Simulation summary

- molybdenum diselenide (0001) covered by YPd₃ (111): r2SCAN+rVV10 (remark: this method failed a lab check: work of separation) interfacial work of separation 1.28 J m-2
- Pm-3m HoMg(100) on Im-3m W(110), fit 2: r2SCAN+rVV10 interfacial work of separation 3.28 J m-2, closest atomic contact across the interface 2.87 Å, contact potential across the interface -1.94 eV
- Si0.96875Ge0.03125/Ge on Si(001): HSE06 + SOC barrier height for electrons going from the first layer to the second layer 0.385 eV, barrier height for holes going from the first layer to the second layer -1.03 eV, calculated band gap of the first layer 1.10 eV, calculated band gap of the second layer 0.455 eV
- vanadium nitride (100)/single-layer indium monoselenide junction: r2SCAN+rVV10 with HSE06 band edges (remark: this method failed a lab check: a barrier's change between two contacts, against spectra) n-type Schottky barrier height 0.0476 eV, p-type Schottky barrier height 2.36 eV
- hexagonal niobium nitride (101̄0) covered by monoclinic molybdenum dioxide (101̄): r2SCAN+rVV10 interfacial work of separation 1.61 J m-2, closest atomic contact across the interface 2.03 Å, contact potential across the interface -0.866 eV
- Rb₂P₃ (111) covered by nickel nitride (101̄1): r2SCAN+rVV10 closest atomic contact across the interface 2.07 Å, interfacial dipole 2.76 eV
- barium zirconate (100) covered by NdHg (100): r2SCAN+rVV10 (remark: this method failed a lab check: work of separation) interfacial work of separation 1.97 J m-2
- strontium chloride (110) covered by gallium arsenide (110): r2SCAN+rVV10 interfacial work of separation 0.323 J m-2, closest atomic contact across the interface 2.37 Å, interfacial dipole 1.39 eV